{"compound": "MgZn2S2Te", "space_group": "Imm2", "system": "Cu substituting for Mg, 1 in 5", "method": "r2SCAN", "substitution energy E_sub [eV]": 2.30}
{"compound": "Zn₃Rh₂MgSi₂", "space_group": "P3m1", "system": "Bi incorporated on the Si sublattice (Bi_{Si}) (site 1 of 2), 1 in 8", "method": "PBEsol", "substitution energy E_sub [eV]": 2.09}
{"compound": "ordered LaIn₀.₅Ga₀.₅", "space_group": "P4/mmm", "system": "Sn incorporated on the Ga sublattice (Sn_{Ga}), 1 in 8", "method": "MACE-MPA-0 (machine-learned potential)", "substitution energy E_sub [eV]": -0.19}
{"compound": "Al₂V₃C", "space_group": "P4₁32", "system": "Pb incorporated on the Al sublattice (Pb_{Al}), 1 in 8", "method": "LDA", "remark": "doubtful: it includes the strain energy of another functional's geometry", "substitution energy E_sub [eV]": 2.45}
{"compound": "Al₂AuZr₂", "space_group": "P4/mbm", "system": "Ag incorporated on the Au sublattice (Ag_{Au}), 1 in 8", "method": "r2SCAN", "substitution energy E_sub [eV]": 1.20}
{"compound": "Fr2MoAgBr6", "space_group": "Fm-3m", "system": "Cs substituting for Fr, 1 in 8", "method": "OFR2", "remark": "doubtful: it includes the strain energy of another functional's geometry", "substitution energy E_sub [eV]": -0.12}
{"compound": "WBaN₃", "space_group": "C2/m", "system": "Se incorporated on the N sublattice (Se_{N}) (next to 1 N), 1 in 18", "method": "r2SCAN", "substitution energy E_sub [eV]": 0.74}
{"compound": "FeV₃Nb₂", "space_group": "R3̄m", "system": "Os incorporated on the Fe sublattice (Os_{Fe}), 1 in 4", "method": "PBEsol", "substitution energy E_sub [eV]": -0.61}
{"compound": "Sr2ZrTaO6", "space_group": "P-1", "system": "V substituting for Ta, 1 in 4", "method": "LDA", "remark": "doubtful: it includes the strain energy of another functional's geometry", "substitution energy E_sub [eV]": 0.10}
{"compound": "NbSr₂N₃", "space_group": "C2/c", "system": "Ta incorporated on the Nb sublattice (Ta_{Nb}), 1 in 4", "method": "HSE06", "substitution energy E_sub [eV]": -0.33}
{"compound": "cubic SrTiO3", "space_group": "Pm-3m", "system": "Si substituting for O, 1 in 24", "method": "HSE06", "remark": "doubtful: it includes the strain energy of another functional's geometry", "substitution energy E_sub [eV]": 11.84}
{"compound": "Zr₃GeSi", "space_group": "C2/m", "system": "Sn incorporated on the Si sublattice (Sn_{Si}), 1 in 6", "method": "r2SCAN", "substitution energy E_sub [eV]": 1.23}
{"compound": "NiIr₂Zr", "space_group": "P4/mmm", "system": "Co incorporated on the Ni sublattice (Co_{Ni}), 1 in 8", "method": "r2SCAN", "substitution energy E_sub [eV]": 0.40}
{"compound": "B2 VRu", "space_group": "Pm-3m", "system": "Sn substituting for V, 1 in 16", "method": "MACE-MPA-0 (machine-learned potential)", "substitution energy E_sub [eV]": 0.16}
{"compound": "Pd₃B", "space_group": "Pnma", "system": "Ag incorporated on the Pd sublattice (Ag_{Pd}) (13-fold site), 1 in 24", "method": "vdW-DF2", "remark": "doubtful: it includes the strain energy of another functional's geometry", "substitution energy E_sub [eV]": 0.64}
{"compound": "GaZnAg₆", "space_group": "P4/mmm", "system": "Cd incorporated on the Ga sublattice (Cd_{Ga}), 1 in 4", "method": "PBEsol", "substitution energy E_sub [eV]": -0.10}
{"compound": "In₈P₄As₃Sb", "space_group": "Cm", "system": "Sn incorporated on the In sublattice (Sn_{In}) (site 7 of 8), 1 in 16", "method": "PET-OMat-S+D3(BJ) (machine-learned potential)", "substitution energy E_sub [eV]": 0.44}
{"compound": "Ag₂SeO₃ (silver selenite)", "space_group": "P2₁/c", "system": "Sb incorporated on the Se sublattice (Sb_{Se}), 1 in 8", "method": "PBEsol", "remark": "doubtful: it relaxed to a cell whose proportions differ from the given one's by over 8%", "substitution energy E_sub [eV]": 0.00}
{"compound": "GaInMgO₄", "space_group": "Imma", "system": "Zn incorporated on the In sublattice (Zn_{In}), 1 in 4", "method": "r2SCAN", "substitution energy E_sub [eV]": 2.10}
{"compound": "ZrTe (zirconium monotelluride)", "system": "Cl incorporated on the Te sublattice (Cl_{Te}) in a sheet, 1 in 18", "method": "r2SCAN+SOC", "remark": "doubtful: it includes the strain energy of another functional's geometry", "substitution energy E_sub [eV]": 0.14}
{"compound": "Ni₅Nb₃Sb₅", "space_group": "C2", "system": "Mo incorporated on the Nb sublattice (Mo_{Nb}) (site 1 of 2), 1 in 6", "method": "MACE-MPA-0 (machine-learned potential)", "substitution energy E_sub [eV]": 1.23}
{"compound": "AlCuRhHf", "space_group": "F4̄3m", "system": "Nb incorporated on the Hf sublattice (Nb_{Hf}), 1 in 8", "method": "PBEsol", "substitution energy E_sub [eV]": 0.86}
{"compound": "Mo₅Nb₂Ta", "space_group": "I4/mmm", "system": "Zr incorporated on the Nb sublattice (Zr_{Nb}), 1 in 8", "method": "PBEsol", "substitution energy E_sub [eV]": 0.40}
{"compound": "LaYNi2Ge4", "space_group": "C2", "system": "As substituting for Ge (site 1 of 4), 1 in 16", "method": "PET-OMat-S (machine-learned potential)", "substitution energy E_sub [eV]": -0.17}